Calculated properties

Within r2SCAN meta-GGA, ScGa₅(BO₃)₆ (P3̄) is found to have a high-frequency dielectric constant ε_∞ (r2SCAN) of 3.50. Within r2SCAN+rVV10, PdRuSbTe₃ (P2₁) is found to have a shear modulus of 48 GPa and an elastic modulus (E) of 124 GPa. The (11-1) surface of CsGaS2-mC64 (C2/c) was studied in r2SCAN meta-GGA, where its surface formation energy equals 0.35 J/m². Within r2SCAN meta-GGA, the (120) surface of Zr3Sb (P42/n) is found to have a surface formation energy of 1.52 J/m². Within r2SCAN+rVV10, for its lowest face, SrTh₅Sb₃ (I4/mmm) is found to have a specific surface energy of 0.52 J/m² and a work function of 1.93 eV. MgInAsTe (Pmn2₁) was studied in r2SCANh, where its formation enthalpy equals -0.71 eV per atom. Within r2SCAN meta-GGA, silver pyrovanadate (Ag₄V₂O₇) (C2/c) is found to have an incompressibility of 38 GPa. Rb₄Li₈Bi₃ (P3̄m1) was studied in r2SCAN+rVV10, where its formation enthalpy equals -0.47 eV per atom. a (0001)-oriented CaSn₂As₂ surface (R3̄m) was studied in r2SCAN+rVV10, where its surface formation energy equals 0.34 J/m². Cd₃₁CmPTe₂₃S₈ (Cm) was studied in r2SCAN+rVV10, where its formation enthalpy equals -0.59 eV per atom. ZnInO(PO₄) (P2₁2₁2₁) was studied in r2SCAN+rVV10, where its calculated smallest valence-to-conduction band separation at the same k-point equals 3.32 eV. a (201̄)-oriented Ga₂₀Sn₄TeO₄₀ surface (C2/m) was studied in r2SCAN meta-GGA, where its surface formation energy equals 0.80 J/m². Within r2SCAN+rVV10, SrBe₄SnO₇ (P6₃mc) is found to have an atomic volume of 9.1 Å³/atom. Within r2SCAN meta-GGA, Nb₄Mn₃Fe (Im3̄m) (remark: the magnetic order is undecided) is found to have a maximum local magnetic moment of 1.65 μ_B, a saturation magnetisation μ_0M_s of 0.10 T, an abs(P(E_F)) of 34 % and a ferromagnetic stabilization energy relative to the lowest competing magnetic order of 1 meV per magnetic atom. Within r2SCAN meta-GGA, NbMn₂Co₄Sb₄ (P4/mmm) is found to have an atomic volume of 19.3 Å³/atom. TaSiSb (P4/nmm) was studied in vdW-DF-cx, where its formation enthalpy equals -0.35 eV per atom.